[r²SCAN] YNiPd2Ga4 (R-3m): G = 35.0 GPa, elastic modulus = 95.4 GPa, Poisson's ratio = 0.36, calculated density = 8.12 g/cm³, K = 112 GPa, universal anisotropy factor A_U = 3.4